Computed values

Formula  Symmetry  Case  Functional  Theoretical smallest direct gap [eV]
hexagonal Bi₂Ge₂Te₅  P3̄m1  -  GW (G0W0 from HSE06)  1.047
AlBiGaP  P3m1  in the GaAlPSb lattice  HSE06 hybrid DFT  0.208
Al₂InN₃  P3̄m1  under 12 GPa  RS-DDH  4.709
HfIn₂MgO₆  R3  -  HSE06 hybrid DFT  4.265